First-principles data

Compound  System  Theory  Remark  Result
atomic C adsorbed on Si-terminated PtSi(011) (axes b < a < c)  -  RPBE//rev-vdW-DF2  the same calculation in rev-vdW-DF2 missed its lab check  formation energy (reference species: CH<sub>4</sub>(g), H<sub>2</sub>(g)) 3.60 eV
wurtzite ZnO with Mg on 66.7% of the cation sites  stress-free, one quasi-random Mg32Zn16O48 cell, single domain  LDA  not checked against measurements  elastic constant C<sub>11</sub> 208 GPa; elastic constant C<sub>12</sub> 119 GPa; elastic constant C<sub>13</sub> 108 GPa; elastic constant C<sub>33</sub> 166 GPa; elastic constant C<sub>44</sub> 50 GPa
atomic Cu adsorbed on Al-terminated θ-CuAl2(001) precovered with 3.4 CH3CH(CH2)CH3 per nm²  A = 1.46 nm²  rev-vdW-DF2  the surface itself rearranges  q<sub>ads</sub> (Bader) -1.23 e; adsorption-induced work function change 0.04 eV; maximum harmonic vibrational wavenumber of the adsorbate 179 cm-1
a Si dangling bond (backed by two Si and one Ge) near the interface of HfO2/SiO2 on Si0.5Ge0.5(001) strained to Si  0.5 Å into the Si0.5Ge0.5 from interface 1, the upper (001) face of Si0.5Ge0.5 against SiO2, total charge 0, reaction: Si• + H2 → Si-H + H  HISS  one path at one site in one model; the bonds that change differ from those named; the released atom ends up bonded, not free; the same calculation in HSE06 missed its lab check  forward reaction barrier 1.54 eV; reverse energy barrier 1.31 eV; E<sub>FS</sub> − E<sub>IS</sub> 0.22 eV
O vacancy near the amorphous SiO<sub>2</sub>/amorphous InGaZnO<sub>4</sub> interface (model 2)  at a depth of 5.2 Å in amorphous InGaZnO<sub>4</sub> from interface 1, with 1 Ga, 1 In and 2 Zn nearest neighbors  TASK  one site in one model; a nearby site is lower; a lower state of another sort isn't counted; not converged with the cell's size; a lower structure may be missing; the same calculation in HSE06 missed its lab check  effective U for charge state +1 -1.00 eV
amorphous SiO<sub>2</sub> film surface with an areal OH density of 4.1/nm²  reaction O-H* + IiPr → O* and (IiPr·H)* (IiPr = 1,3-diisopropylimidazol-2-ylidene), 1.45 nm² supercell, gas pressure 10 Pa  transition-state theory on rev-vdW-DF2//r2SCAN+rVV10  this method missed its lab check on sticking probabilities; no saddle was found; one patch of a glass that a learned potential made; the reference surface relaxed to a lower form; the slab has a lower form  log10 of the forward turnover frequency in s⁻¹ at 250 °C, neglecting the reverse reaction 4.3
H_i at the NiSi<sub>2</sub>(111)/3C-SiC(111) CSL interface (both surfaces Si-terminated)  solute coverage 1 atom per 1.13 nm², 9:13 coincidence cell, 13.9° rotation, SiC strained 2.9% and 2.9%  PBEsol  the same calculation in r2SCAN missed its lab check; an idealized interface, with no sites tried inside the SiC; the conductor would break within itself first  Rice-Wang embrittlement energy per solute atom, signed negative for embrittlers and positive for cohesion enhancers, solute ending up on the NiSi<sub>2</sub> fracture surface -0.57 eV
HfO<sub>2</sub>/SiO<sub>2</sub> dielectric stack on the (001) surface of Si<sub>0.75</sub>Ge<sub>0.25</sub> constrained in plane to the Si lattice constant  Si dangling bond (backed by two Ge and one O) (charge -1; at the Si0.75Ge0.25/SiO2 interface at the channel's lower face; nearest its centre are Si at 0.0 Å, O at 1.7 Å and Ge at 2.5 Å) in a stack  PBEsol on HSE06 geometries  atoms' shifts narrowly missed their lab check; one small model of the interface; the alloy is an ordered stand-in  Si 2p ΔBE due to the defect (initial state, single atom, r = 0.0 Å from the defect centre) -1.01 eV; O 1s ΔBE due to the defect (initial state, single atom, r = 1.7 Å from the defect centre) -0.67 eV; defect-induced ΔE<sub>B</sub>(Ge 2p) (initial state, averaged over 2 atoms 2.5 Å from the defect center) -0.55 eV; Si 2p ΔBE due to the defect (initial state, single atom, r = 3.2 Å from the defect centre) -0.36 eV; O 1s ΔBE due to the defect (initial state, single atom, r = 3.8 Å from the defect centre) 0.00 eV; defect-induced ΔE<sub>B</sub>(Si 2p) (initial state, averaged over 3 atoms 4.0 Å from the defect center) -0.32 eV
gaseous OsO2Cl  name: chlorodioxoosmium  ωB97M-V//ωB97X-D3(BJ)  -  spin degeneracy of the electronic ground state 2
gas-phase dissociative ionization e⁻ + AlMe2(NMe3) → AlMe(NMe3)⁺ + CH3 + 2 e⁻  -  ωB97M-V//ωB97X-D3(BJ)  not checked against measurements  thermodynamic threshold energy at 0 K 8.22 eV
the product complex of the gas-phase protolysis RuOF4 + N2H4 → RuO(NH2NH)F3 + HF  singlet  PBE0-D3(BJ)//ωB97X-D3(BJ)  not checked against measurements; spin-contaminated  298 K enthalpy referenced to the isolated reactants -187.3 kJ mol⁻¹
bare Mo(110)  reaction [C5H7O2]* + Mo(MeCp)(CO)2(NO) → [C5H7O2]Mo(MeCp)(CO)(NO)* + CO (Mo(MeCp)(CO)2(NO) = dicarbonyl(methylcyclopentadienyl)(nitrosyl)molybdenum) at a full inhibitor layer of acetylacetone (enol) (bound by Hacac → C5H7O2* + ½ H2; 3.3 per nm²), 1.54 nm² cell  r2SCAN+rVV10  not checked against measurements  ΔE, separated reactants → adsorbed products 1.69 eV; reaction energy from the separated reactants to the separated products 1.69 eV
amorphous Ru80P20  without spin, neighbours within 0.45 Å of the summed covalent radii  r2SCAN  a learned potential made the glass  mean number of ruthenium atoms coordinating each phosphorus atom 8.18; mean number of phosphorus atoms coordinating each ruthenium atom 2.05; average Ru–Ru coordination number 10.20
amorphous HfO<sub>2</sub> film surface with an areal OH density of 6.7/nm²  HfCl4 adsorbed on a full inhibitor layer of ethanethiol (bound by EtSH + OH* → C2H5S* + H2O; 3.3 per nm²), less one molecule per cell,, supercell area of 1.19 nm²  transition-state theory on HSE06-D3(BJ)//r2SCAN+rVV10  not checked against measurements; one patch of a glass that a learned potential made; with estimated vibrations  activation energy for molecular desorption from the Arrhenius equation at 250 °C 2.35 eV; base-10 logarithm of the rate constant for desorption of the intact molecule in s⁻¹ at 150 °C -9.8; base-10 logarithm of the rate constant for desorption of the intact molecule in s⁻¹ at 250 °C -4.4; base-10 logarithm of the rate constant for desorption of the intact molecule in s⁻¹ at 350 °C -0.8
the gas-phase reaction WO2HBr → WO2 + HBr  -  transition-state theory on ωB97M-V//PBE0-D3(BJ)  not checked against measurements; the saddle lies below the separated products; spin-contaminated  log10(k∞/s⁻¹) at 200 °C -23.8; log10(k∞/s⁻¹) at 300 °C -16.7; log10(k∞/s⁻¹) at 400 °C -11.8
orthorhombic Pca2_1 HfO<sub>2</sub> with La and Ti on 12.5% and 6.25% of the cation sites and compensating V_O on 3.12% of the O sites  zero pressure, one Hf<sub>26</sub>La<sub>4</sub>Ti<sub>2</sub>O<sub>62</sub> SQS  r2SCAN  not checked against measurements; the polar phase is strongly distorted  unit-cell parameter a 5.307 Å; lattice constant b 5.124 Å; lattice parameter c 5.125 Å